Simulation summary

At the r²SCAN+rVV10 level, BiIn₂Se₄I [Pnma] shows a mean Bader charge on bismuth atoms of 1.13 e, a mean Bader charge on indium atoms of 1.17 e, a mean Bader charge on selenium atoms of -0.77 e and a mean Bader charge on iodine atoms of -0.42 e.

At the r2SCAN meta-GGA level, SrScTiPt₂ intermetallic [I4̄m2] shows a mean Bader charge on strontium atoms of 1.36 e, a mean Bader charge on scandium atoms of 1.52 e, a mean Bader charge on titanium atoms of 1.31 e and a mean Bader charge on platinum atoms of -2.09 e.

According to r2SCAN meta-GGA, Y₅Zn₂Bi intermetallic [I4/mcm] has a mean Bader charge on yttrium atoms of 1.32 e, a mean Bader charge on zinc atoms of -2.11 e and a mean Bader charge on bismuth atoms of -2.09 e.

According to r2SCAN meta-GGA, Nb₁₄MoPd intermetallic [P4/mmm] has a mean Bader charge on niobium atoms of 0.15 e, a mean Bader charge on molybdenum atoms of -0.68 e and a mean Bader charge on palladium atoms of -1.36 e.